Q: What does optPBE-vdW give for AgAlY2 in Fm-3m?
A: The volume is 24.4 Å³ per atom.